| Formula | Theory | Result |
|---|---|---|
| a Σ3(112) grain boundary in Mo | r²SCAN (on a learned potential's structure, grain ang: 18, mesh ang: 32) | boundary energy 0.73 J/m² |
| Σ5(100) twist grain boundary in copper | r²SCAN | boundary energy 0.827 J/m²; excess volume 0.307 Å; specific resistance 0.159 fΩ m² |